DFT results

When CdTe (F-43m) with Br replacing 1.56% of the Te atoms (2.3×10²⁰ cm⁻³) (neutral dopants in a periodic supercell, lattice constants fixed at the undoped r2SCAN+rVV10 values, without SOC) is calculated with DFT (r2SCAN) (remark: not checked against measurements), the Fermi level above the conduction band edge is 0.749 eV.

When MgZnO2 (Pmc21) with In on 6.25% of the Zn sites (1.3×10²¹ cm⁻³) (ordered alloy, periodic array of neutral dopants, at the undoped r2SCAN lattice, no spin-orbit coupling) is calculated with DFT (r2SCAN) (remark: not checked against measurements), the Fermi level above the conduction band edge (undoped host with as many electrons in rigid bands) is 1.096 eV and the density of states at the Fermi level (undoped host with as many electrons in rigid bands) is 2.3e+21 per eV per cm³.

We ran DFT (r2SCAN) on Zn2SnO4 (P4122) with F on 1.56% of the O sites (7.7×10²⁰ cm⁻³) (periodic array of neutral dopants, site beside 3 Zn and 1 Sn, at the undoped r2SCAN lattice, site symmetry 1, no spin-orbit coupling) (remark: not checked against measurements; another form is close in energy, and other methods may prefer it) and found that its Fermi level above the conduction band edge is 0.958 eV.

When BAs (F-43m) with 6.25% of the B atoms replaced by Si (2.3×10²¹ cm⁻³) (periodically doped with neutral impurities, r2SCAN cell parameters from before doping, excluding SOC) is calculated with TASK on r2SCAN geometries (remark: not checked against measurements; the Fermi level is uncertain), the Fermi level above the conduction band edge is 0.468 eV.

When AlAs (F-43m) with 6.25% of the As atoms replaced by Se (1.4×10²¹ cm⁻³) (periodically doped with neutral impurities, r2SCAN cell parameters from before doping, excluding SOC) is calculated with HSE06 on r2SCAN geometries (remark: not checked against measurements), the Fermi level above the conduction band edge (undoped host with as many electrons in jellium) is 0.514 eV.

When MgZnO2 (Pmc21) with In on 12.5% of the Mg sites (2.6×10²¹ cm⁻³) (ordered alloy, periodic array of neutral dopants, at the undoped r2SCAN lattice, no spin-orbit coupling) is calculated with TASK on r2SCAN geometries (remark: not checked against measurements; the Fermi level is uncertain), the Fermi level above the conduction band edge is 1.242 eV.

When AlAs (F-43m) with Si replacing 1.56% of the Al atoms (3.4×10²⁰ cm⁻³) (periodically doped with neutral impurities, r2SCAN cell parameters from before doping, excluding SOC) is calculated with DFT (r2SCAN) (remark: not checked against measurements), the Fermi level above the conduction band edge (undoped host with as many electrons in jellium) is 0.219 eV.

When MgZnO2 (Pmc21) with Al on 3.12% of the Zn sites (6.6×10²⁰ cm⁻³) (ordered alloy, periodic array of neutral dopants, at the undoped r2SCAN lattice, no spin-orbit coupling) is calculated with DFT (r2SCAN) (remark: not checked against measurements), the Fermi level above the conduction band edge is 0.750 eV.